Simulation summary

| crystal | symmetry | theory | remark | result | measured |
|---|---|---|---|---|---|
| tellurium trioxide (TeO3) | P6_322 | hybrid DFT (HSE06) | doubtful: it includes the strain energy of another functional's geometry | energy per atom referenced to the R-3c structure 85.29 meV per atom | - |
| BaRu2Sn | R-3m | hybrid DFT (HSE06) | without LO-TO splitting | highest optical phonon frequency at Γ 243 cm-1 | - |
| Zn5Tl2S8 | I-4m2 | HISS | - | theoretical minimum direct band gap 2.145 eV | - |
| AuIn2 | Fm-3m | SevenNet-0 (machine-learned potential) | - | ΔH_f -0.25 eV atom⁻¹ | formation enthalpy = -18 kcal/mol (298.15 K) |